wurtzite-stannite MgCu₂SiS₄, Rh(Cu) center, substitution level 1/8 | HSE06 (remark: doubtful) | theoretical widest band gap in the vicinity of the Fermi level 2.008 eV [observed: undoped MgCu2SiS4 (orthorhombic, Pmn21): band gap = 3.2 eV]
stannite Cu2ZnGeS4 (I-42m), Sn substituting for Zn, 1 in 4 | MS0 (remark: doubtful: it includes the strain energy of another functional's geometry) | substitutional energy 2.16 eV
Pt4In (Imma) | HSE06 | theoretical energy gap 0.00 eV
CdFe2O4 (I41/amd) | TPSS (remark: doubtful: the run may have ended in a false, metastable or unconverged electronic or spin state) | highest spin magnetic moment among all atomic sites 1.129 Bohr magnetons
C2 Sc4 Se1 Sn1 (P6̄m2, hexagonal), (112̄0) face, 8.5 Å thick film | r2SCAN+D3(BJ)+SOC (remark: doubtful: it includes the strain energy of another functional's geometry) | specific surface energy 1.77 J/m2
Ge2 Ir1 Pt1 (P2₁/m, monoclinic) | PBEsol | average DOS within approximately ±0.2 eV of the Fermi level 0.166 states/eV per atom | Hill shear modulus 79.75 GPa | Young's modulus (Voigt–Reuss–Hill average) 209.1 GPa | Poisson's ratio ν_H in the Hill approximation 0.311 | longitudinal sound velocity v_l (polycrystalline) 4.553 km s⁻¹ | polycrystalline shear wave velocity 2.384 km s⁻¹
Li2 O3 Sn1 (Cmc2₁, orthorhombic) | MACE-MPA-0+D3(BJ) (machine-learned potential) | V/N 11.9 Å³/atom
Rh5 Ru4 (I4/mmm, tetragonal), (100) face, 8.0 Å thick film | vdW-DF3-opt1 | average DOS within approximately ±0.2 eV of the Fermi level 1.299 states/eV per atom
Mo1 Pt5 Ta2 (Cmmm, orthorhombic) | r2SCAN | mean bond length at the Ta site for 12-fold coordination 2.807 Å
SrWO4 (Cmc21), (110) surface, 7.5 Å film | HSE06 | conduction band minimum below the vacuum level 2.04 eV
Au2 Br1 Cs3 (P4/mmm, tetragonal), (101) face, 8.0 Å thick film | LDA | conduction band minimum below the vacuum level 2.12 eV
Al3 As5 Ga3 Sb1 (Pm, monoclinic), neutral Va(As) center (site 5 of 5), pure-element reservoirs, 24-atom supercell | r2SCAN | formation energy 4.14 eV
Nb1 Rh1 (P4/mmm, tetragonal), (101) face, 11.4 Å thick film | r2SCAN (remark: doubtful: the cells may differ in a second way, such as a distortion that only some of them made, so their differences needn't come from the stated change) | specific surface energy 2.25 J/m2
Au3 Hf2 Pd1 (P4mm, tetragonal) | optPBE-vdW | average DOS within approximately ±0.4 eV of the Fermi level 0.350 states/eV per atom
Al1 In1 Mg1 (I4mm, tetragonal), neutral Va(In) center, 27-atom supercell | MN15-L | average DOS within approximately ±0.4 eV of the Fermi level 0.445 states/eV per atom
Be1 Se1 Te3 Zn3 (Cm, monoclinic), (010) face, 10.3 Å thick film | r2SCAN | conduction band minimum below the vacuum level 3.23 eV
C3 Mo2 V2 (C2/m, monoclinic), (001) face, 10.2 Å thick film | PBEsol | specific surface energy 2.65 J/m2
Bi5 Sr8 Zn1 (I4̄, tetragonal), neutral Hᵢ center, 28-atom supercell | r2SCAN | average DOS within approximately ±0.4 eV of the Fermi level 0.306 states/eV per atom
Ga4SiO8 (C2/m) | HISS | theoretical energy gap 5.78 eV
As1 Ba1 Tl1 (P3m1, trigonal) | PBEsol | min. optical phonon freq. at Γ (imag. as negative) 85.16 cm^-1
Ca1 Nb1 Rh1 (P4/nmm, tetragonal), Zr(Ca) center, substitution level 1/8 | r2SCAN | cell parameter a 3.211 Å | cell parameter along the c axis 12.25 Å | average bond length at the dopant site (9 nearest neighbors) 3.050 Å | atomic volume change ΔΩ/Ω_0 -2.031 %
Pd4Au5 (Immm), (001) surface, 11.9 Å film | r2SCAN+SOC (remark: doubtful: it includes the strain energy of another functional's geometry) | specific surface energy 1.67 J/m2
Al1 Ge3 Ir4 Sr2 (P4̄m2, tetragonal), neutral Va(Ir) center (site 1 of 3), pure-element reservoirs, 30-atom supercell | r2SCAN | formation energy 1.63 eV
Zr2CuTe4 (I41/amd) | AM05 | average DOS within approximately ±0.4 eV of the Fermi level 0.487 states/eV per atom
Hf3 S4 Se6 Zr2, Sb(Hf) center (next to 6 Se) in a sheet, substitution level 1/6 | r2SCAN+rVV10 (remark: doubtful: it includes the strain energy of another functional's geometry) | substitutional energy 4.43 eV
As2 Pt1 Rb2 (Cmcm, orthorhombic), (100) face, 9.9 Å thick film | PET-OMat-S (machine-learned potential) | specific surface energy 0.21 J/m2
Co8 In1 (I4/mmm, tetragonal), (001) face, 3.6 Å thick film | PBEsol | specific surface energy 2.37 J/m2
F6 Pd1 Tl2 (Fm3̄m, cubic), (110) face, 6.0 Å thick film | HSE03 | theoretical minimum direct band gap 3.663 eV
Ag2 Au2 Sr1 (I4/mmm, tetragonal), In(Ag) center, substitution level 1/10 | HSE06 | average DOS within approximately ±0.4 eV of the Fermi level 0.328 states/eV per atom
F2 H1 Li1 (R3̄m, rhombohedral) | HSE06 | theoretical widest band gap in the vicinity of the Fermi level 10.72 eV | theoretical electronic gap between occupied and empty levels 10.72 eV
Mg2 Na1 P2 Rb1 (P4mm, tetragonal) | r2SCAN | ΔE_f -0.75 eV atom⁻¹
Al1 C2 Hf4 Te1 (P6̄m2, hexagonal), (112̄0) face, 8.4 Å thick film | r2SCAN | average DOS within approximately ±0.2 eV of the Fermi level 0.530 states/eV per atom